initially clean Cu(111) after adsorption of 4.6 N atoms per nm², 0.66 nm² cell; r²SCAN+rVV10 (remark: a rebuilt layer, which a real surface needn't reach; from a provisional projection); back-bond strength as mean ICOHP before modification, Cu–Cu bonds that stay intact at surface Cu bonding to 1 added N: -0.85 eV; post-modification mean ICOHP of surviving Cu-Cu back bonds at surface Cu bonded to 1 added N: -0.80 eV